Simulation summary

Task: estimate the PBE0-D3(BJ) result for gaseous AuMe(PH3).
Answer: Au-L bond length (L bound through C) 2.049 Å, Au-L bond length (L bound through P) 2.275 Å, intrinsic atomic orbital partial charge on the central gold 0.24 e and Bader charge of the central Au atom -0.03 e

Task: estimate the ωB97X-D3(BJ) result for gaseous Au(CNMe) (name: (methyl isocyanide)gold).
Answer: r(Au-C) (center to ligand) 2.054 Å

Task: estimate the PBE0-D3(BJ) result for gaseous AuMe(NH3).
Answer: Au-L bond length (L bound through C) 2.012 Å, Au-L bond length (L bound through N) 2.151 Å, intrinsic atomic orbital partial charge on the central gold 0.22 e and Bader charge of the central Au atom 0.04 e